compound, symmetry, system, functional, remark, result
"amorphous multicomponent oxide with In, Ga and Zn cations in a mole ratio of 4:2:3", -, "10 O atoms (those within 4 Å of the defect) at an O vacancy (charge 0; the missing O was bonded to 3 In; nearest metals In at 1.5 Å, In at 2.1 Å, In at 2.5 Å, Zn at 2.8 Å and Zn at 3.3 Å)", r2SCAN, not checked against measurements; a learned potential made the glass, mean initial-state O 1s binding-energy shift (relative to the same atoms without the defect) 0.04 eV
Ru, #194, "freestanding 0.85-nm-thick (0001)-oriented thin film, 4 ML, T = 300 K, I ∥ [11-20]", r2SCAN, not checked against measurements, ballistic conductance per width (Fermi level shifted by -0.2 eV) 19.7 G₀/nm; ballistic conductance per width (Fermi level shifted by -0.1 eV) 19.5 G₀/nm; ballistic conductance per width (Fermi level shifted by +0.1 eV) 19.3 G₀/nm; ballistic conductance per width (Fermi level shifted by +0.2 eV) 17.5 G₀/nm
monoclinic HfO2, P21/c, "F on O's site next to F on O's site, charge -1, spin 1/2, on the O site with 3 Hf at a mean 2.08 Å and the O site with 3 Hf at a mean 2.08 Å, about C1 symmetry, nucleus: Hf with 7 O at 2.07 to 2.24 Å, 3.34 Å from the atom with the most spin", HSE06, "hardly checked against measurements for such a metal; the orbital term is left out, and may be large; the isotropic part lacks core polarization", isotropic ¹⁷⁷Hf hyperfine coupling a 15.2 MHz; axial ¹⁷⁷Hf hyperfine coupling b (A∥ = a + 2b) 1.64 MHz
the gas-phase reaction Nb(N(CH3)2)5 → NbH(N(CH3)2)4 + CH3NCH2, -, -, rev-vdW-DF2//PBE0-D3(BJ), not checked against measurements, reaction enthalpy at 298 K 151.8 kJ/mol